Calculated properties

| Formula | Symmetry | System | Theory | Result |
|---|---|---|---|---|
| rhombohedral BTe | No. 160 | - | evGW@r2SCAN | theoretical minimum direct band gap 3.621 eV |
| half-Heusler TiIrAs | - | - | vdW-DF-C09 | theoretical band gap E<sub>g</sub> 0.93 eV |
| triclinic ordered Si<sub>0.5</sub>Ge<sub>0.5</sub>O<sub>2</sub> | No. 1 | - | MACE-MPA-0 (machine-learned potential) | formation energy referenced to the C2/c phases of SiO<sub>2</sub> and GeO<sub>2</sub> 10.83 meV/atom |
| monoclinic BeNa2I3Br | Cm, #8 | lattice fixed to that of BeAg2I3Br | HSE06+BSE | n(589 nm) with excitonic effects 2.040 |
| monoclinic Ta<sub>4</sub>NbW | No. 12 | - | MS0 | average DOS within approximately ±0.2 eV of the Fermi level 1.097 states/eV per atom |
| tetragonal Nb<sub>3</sub>Pd<sub>2</sub> | No. 139 | - | r2SCAN | ΔE<sub>f</sub> -0.27 eV per atom |
| triclinic HfScAu<sub>8</sub>Zn<sub>2</sub> | No. 2 | - | optPBE-vdW | volume per atom 18.2 Å^3/atom |
| tetragonal Hf<sub>2</sub>N | No. 141 | - | r2SCAN+SOC | volume per atom 15.5 Å^3/atom |